Computed values

We ran RPBE on W substituting for Ni at the (110) twin boundary in MnP-type NiSi (1.47 solute atoms per nm²) (remark: not checked against measurements) and found that its segregation energy from the same sort of site in bulk NiSi (negative if bound) at the most stable site is -0.40 eV.